HSE run on (112̄0) RuIrPd surface [P3m1], 5.4 Å thick film finished: density of states within about 0.2 eV of the Fermi energy = 0.821 states/eV per atom
BEEF-vdW run on La₂Pd₃ZnSn₄ [C222] finished: density of states within about 0.4 eV of the Fermi energy = 0.487 states/eV per atom
GGA-PBEsol run on D011 NiAl₃, substitutional lead impurity at the aluminum site (3-fold site), on 1 of 24 sublattice sites finished: substitution energy = 1.95 eV
rSCAN run on BaOsTeO₆ [P312], neutral oxygen vacancy, 27-atom host supercell, chemical potentials taken from the elemental phases (remark: doubtful: it includes the strain energy of another functional's geometry) finished: defect formation energy = 3.40 eV
HSE run on Na₅AuBr₃Cl [Cm] finished: calculated energy band gap = 3.35 eV
GGA-PBEsol run on YZn₄Ga [Cmmm] finished: volume = 16.5 Å^3/atom
r2SCAN+D3(BJ) run on MoVTe₄ [Cm], ultrathin sheet, 3-layer finished: avg. NN distance rNN = 2.693 angstrom, thickness excluding van der Waals radii = 17.26 angstrom, mean interlayer distance = 6.623 angstrom
HSE run on ordered TiIn₀.₅Al₀.₅ [P4/mmm] finished: elastic stiffness c33 = 190.1 GPa, elastic stiffness c44 = 97.01 GPa, VRH Poisson's ratio = 0.229, longitudinal wave velocity of the polycrystalline aggregate = 6.175 km s⁻¹, transverse acoustic velocity vT in polycrystalline form = 3.661 km s⁻¹, Debye temperature from elastic constants = 465.8 K
TASK run on AsSeCl [P3m1] finished: me* = 0.35 m₀
HSE run on (100) CaAu₂Al surface [Pnma], 3.7 Å thick film (remark: doubtful: it includes the strain energy of another functional's geometry) finished: surface energy = 0.99 J/m²
r2SCAN+SOC run on TiNb2Mo6 [P-1], (001) surface, 15.1 Å film finished: electron work function = 4.01 eV
HSE run on Cr3Si-type Mo₃Pt, substitutional manganese impurity at the molybdenum site, on 1 of 24 sublattice sites (remark: doubtful) finished: substitution energy = 0.00 eV
BLYP run on Ni6Co3Cu2Al [Immm] finished: density of states within about 0.4 eV of the Fermi energy = 1.110 states/eV per atom, spin polarisation in the vicinity of the Fermi level = -57.91 %, largest atomic spin magnetic moment = 1.642 μB
r2SCAN-L run on Ca₂LaIr [Pnma] finished: density of states within about 0.4 eV of the Fermi energy = 0.822 states/eV per atom
GGA-PBEsol run on Sc₆RhTe₂ [P31m], neutral scandium-on-tellurium antisite defect, cell size N_atoms = 27 finished: density of states within about 0.4 eV of the Fermi energy = 1.027 states/eV per atom
r²SCAN run on BeAg₂SnSe₄ [I4̄], substitutional bismuth impurity at the selenium site, on 1 of 16 sublattice sites finished: calculated largest spacing between adjacent energy levels near the Fermi level = 0.230 eV, calculated energy gap between occupied and unoccupied states = 0.230 eV
GGA-PBEsol run on Pb₃S₂Se [P2₁/m] (remark: doubtful: it relaxed to a cell whose proportions differ from the given one's by over 8%) finished: E_f = -0.54 eV atom⁻¹
GGA-PBEsol run on V₂W₅ [C2/m] finished: Debye temperature from elastic constants = 374.9 K
r2SCAN-L run on Sc₄PdGa₃ [Pmm2], neutral scandium-on-gallium antisite defect (site 2 of 3), 32-atom host supercell, chemical potentials taken from the elemental phases (remark: doubtful: it includes the strain energy of another functional's geometry) finished: defect formation energy = 1.78 eV
HSE run on (112̄0) PtNi₃Al₆ surface [P3m1], 6.1 Å thick film (remark: doubtful: it includes the strain energy of another functional's geometry) finished: surface energy = 1.76 J/m²
GGA-PBEsol run on Ru₄Pt [P6₃/mmc] finished: bulk modulus K = 332 GPa
r²SCAN run on Ba3SrMg8 [R3m], neutral Sr vacancy, 48-atom cell finished: density of states within about 0.4 eV of the Fermi energy = 0.837 states/eV per atom
GGA-PBEsol run on TlCuBiCl₆ [C2] finished: Debye temperature from elastic constants = 114.2 K
DD-RSH-CAM run on LaZr₂NbO₈ [I4̄], neutral interstitial lithium, cell size N_atoms = 24 finished: calculated largest spacing between adjacent energy levels near the Fermi level = 4.087 eV, calculated energy gap between occupied and unoccupied states = 0.000 eV, net magnetic moment of the simulation cell (spin only) = 1 μB, largest atomic spin magnetic moment = 0.383 μB